Calculated properties

## mercuric chloride (HgCl₂) in P3̄m1, no. 164
LDA results
calculated E_gap: 1.84 eV
experiment: HgCl2 (Pnma): band gap 4.4 eV

## TiVSi in P4/nmm
HSE06 results
calculated E_gap: 0.00 eV

## VZnGa in P63/mmc, at 6 GPa
r2SCAN results
calculated E_gap: 0.00 eV

## carbon monoxide (CO) in Pnma, no. 62, P = 0.5 GPa
DD-r²SCANH results
calculated E_gap: 11.41 eV

## LaTiNi₂Ge₂ in P3̄m1, no. 164, under biaxial strain of +2% in the (0001) plane
r2SCAN results
calculated E_gap: 0.00 eV

## ordered Cd₀.₅Mg₀.₅Se₀.₅Te₀.₅ in Pmn2₁, no. 31
HSE06 results
calculated E_gap: 1.90 eV

## chalcopyrite silver gallium selenide in I4̄2d, no. 122, under +3.38% shear between [001] and [110]
r²SCAN50 results
calculated E_gap: 3.86 eV
experiment: unstrained AgGaSe2 (chalcopyrite, I-42d): band gap 1.8 eV (298 K)

## SnS2 in R-3m, +1.2% uniaxial strain along [1-100]
r2SCAN results
calculated E_gap: 1.54 eV
experiment: unstrained SnS2 (2H): band gap 2.18 eV

## ordered Si₀.₅Ge₀.₁₂₅Sn₀.₃₇₅ in P3m1, no. 156
PBEsol results
calculated E_gap: 0.00 eV

## CuSiP₂ in I4̄2d, no. 122, uniaxial ε_[100] = -3.6%, ε_⊥ = 0
HSE06 results
calculated E_gap: 0.00 eV

## PtNb₂Se₆ in C2/m, no. 12, under biaxial strain of +0.8% in the (010) plane
GFN1-xTB (tight binding) results
calculated E_gap: 0.00 eV

## HfTa₂WO₁₀ in P4, no. 75, P = 10 GPa
HSE06 results
calculated E_gap: 3.25 eV